DFT results

Formula, System, Theory, Remark, Result
BaTiO3 perovskite with 2 Y on Ba sites and 1 barium vacancy per 8 f.u., "space group P4mm, lowest-energy configuration sampled, fully relaxed at zero pressure", r2SCAN+rVV10, not checked against measurements; functionals give different forms of the perovskite cell, O-projected weight of the valence band edge 0.97; proportion of the conduction band edge derived from titanium states 0.97
KNbO3 (perovskite), "(001) film at +2% biaxial strain, space group Amm2", r2SCAN+rVV10, not checked against measurements, O-projected weight of the valence band edge 1; proportion of the conduction band edge derived from niobium states 0.85; proportion of the conduction band edge derived from oxygen states 0.13
Ruddlesden-Popper Sr2TiO4 with 2 Al for Ti and 1 O vacancy in 4 formula units, "lowest arrangement found, stress-free, space group Cmmm", r2SCAN+rVV10, not checked against measurements, O-projected weight of the valence band edge 0.95; Sr-projected weight of the valence band edge 0.05; proportion of the conduction band edge derived from titanium states 0.95
NaCl-type MgO–CaO superlattice with (001) orientation, "alternating 1 and 1 cation layers, stress-free, space group P4/mmm", r2SCAN+rVV10, not checked against measurements, O-projected weight of the valence band edge 0.97; proportion of the conduction band edge derived from magnesium states 0.44; proportion of the conduction band edge derived from oxygen states 0.37; proportion of the conduction band edge derived from calcium states 0.18
lead-doped TiO2 anatase with interstitial hydrogen (1 Pb in place of Ti and 2 H_int in 8 formula units), "most stable of the configurations tested, unstressed, P2 space group", r2SCAN+rVV10, not checked against measurements, O-projected weight of the valence band edge 0.73; Pb-projected weight of the valence band edge 0.22; proportion of the conduction band edge derived from titanium states 0.97
rutile TiO2 with 2 Al for Ti and 1 O vacancy in 16 formula units, "lowest arrangement found, (101) film strained 50% of the way to the lattice of SnO2, space group P1", r2SCAN+rVV10, not checked against measurements; the rutile cell can't hold a distortion that may lower it; for one orientation of the dopants, O-projected weight of the valence band edge 0.97; proportion of the conduction band edge derived from titanium states 0.94; proportion of the conduction band edge derived from oxygen states 0.06
"TiO2 (anatase, 8 f.u.) with Ti partially replaced by 1 Zn and 2 Ta", "minimum-energy configuration among those examined, no residual stress, sp. gr. Cm", r2SCAN+rVV10, not checked against measurements, O-projected weight of the valence band edge 0.88; Zn-projected weight of the valence band edge 0.08; proportion of the conduction band edge derived from titanium states 0.91; proportion of the conduction band edge derived from tantalum states 0.07
anatase TiO2 with 1 Al for Ti and 1 Ta for Ti in 16 formula units, "lowest arrangement found, stress-free, space group Pmm2", r2SCAN+rVV10, not checked against measurements, O-projected weight of the valence band edge 0.97; proportion of the conduction band edge derived from titanium states 0.97